Simulation summary

At the r2SCAN level, Zr3Rh2Pd in Cmmm shows an E_f of -0.7 eV/atom.
At the r2SCAN level, the potassium thulium scandium oxide K3TmSc2O6 in No. 12 shows an E_f of -3.0 eV/atom.
According to r2SCAN, the Hf-Mn-Al compound Hf2MnAl3 in No. 194 has an E_f of -0.5 eV/atom.
According to r2SCAN, Ca4RhAu3 in R-3m has an E_f of -0.7 eV/atom.
At the r2SCAN level, Sc3SnN in Pm-3m shows an E_f of -1.3 eV/atom.
According to r2SCAN, the nickel gallium selenide Ni6GaSe2 in No. 107 has an E_f of -0.3 eV/atom.
According to r2SCAN+U, CdNpF6 in Fm-3m has an E_f of -3.4 eV/atom.
At the r2SCAN level, HfTiCSe in P-6m2 shows an E_f of -1.2 eV/atom.
According to r2SCAN, the barium uranium vanadium sulfide Ba2UVS6 in No. 225 has an E_f of -1.9 eV/atom.
According to r2SCAN, the lithium strontium platinum oxide LiSr3PtO6 in No. 167 has an E_f of -2.3 eV/atom.
According to r2SCAN, the Y-Pd-Zn compound YPd2Zn2 in No. 11 has an E_f of -0.7 eV/atom.
According to r2SCAN, the copper magnesium indium sulfide CuMgIn4S8 in No. 160 has an E_f of -0.8 eV/atom.
According to r2SCAN, the Sc-Ag compound Sc4Ag3 in No. 139 has an E_f of -0.2 eV/atom.
At the r2SCAN level, the cerium neodymium nitride Ce5NdN6 in No. 12 shows an E_f of -1.7 eV/atom.
According to r2SCAN, the sodium boride Na2B29 in No. 44 has an E_f of 0.0 eV/atom.
At the r2SCAN level, CaYCuZn in P4mm shows an E_f of -0.2 eV/atom.
According to r2SCAN+rVV10, FrCaBr3 in Pm-3m has an E_f of -2.2 eV/atom.
At the r2SCAN+rVV10 level, La4GeAs2Te in No. 10 shows an E_f of -1.6 eV/atom.
According to r2SCAN, Ac2ZrN2S2 in No. 139 has an E_f of -2.2 eV/atom.
At the r2SCAN+rVV10 level, AgGaGeTe4 in No. 82 shows an E_f of -0.2 eV/atom.
At the r2SCAN+rVV10 level, Sn2SbTe in No. 166 shows an E_f of -0.1 eV/atom.
At the r2SCAN+U level, Mn2(PO4)3 in R-3 shows an E_f of -2.1 eV/atom.
At the r2SCAN+U level, Mn4O7F in No. 9 shows an E_f of -1.9 eV/atom.
According to r2SCAN+rVV10, NaBr11 in P-1 has an E_f of -0.3 eV/atom.